wz-CoO(0001) (5.7 μ2-OH per nm², standing in for Co's native oxide) compared with amorphous SiO$_2$ (4.1 OH per nm²), initial uptake of bis(ethylbenzene)molybdenum with no inhibitor, partial pressure of the precursor: 10 Pa
functional: transition-state theory on HSE06-D3(BJ)//r2SCAN+rVV10 (no better than guessing on published processes)
remark: r2SCAN+rVV10 missed its lab check on sticking probabilities; first steps on ideal surfaces, not a film's selectivity; one patch of a glass that a learned potential made; the limits are for a further step that takes 1 s or no time; the slab has a lower form; this approach missed its lab check on selectivity; uptake on SiO2 is rough; uptake on oxidised Co may be too low
lower-bound estimate of the decadic logarithm of the uptake-rate ratio of oxidised Co to SiO$_2$ at 150 °C: -1.5
lower-bound estimate of the decadic logarithm of the uptake-rate ratio of oxidised Co to SiO$_2$ at 250 °C: -1.1
lower-bound estimate of the decadic logarithm of the uptake-rate ratio of oxidised Co to SiO$_2$ at 350 °C: -0.8
upper bound of the log10 uptake-rate ratio of oxidised Co to SiO$_2$ at 150 °C: 0.9
upper bound of the log10 uptake-rate ratio of oxidised Co to SiO$_2$ at 250 °C: 3.5
upper bound of the log10 uptake-rate ratio of oxidised Co to SiO$_2$ at 350 °C: 5.2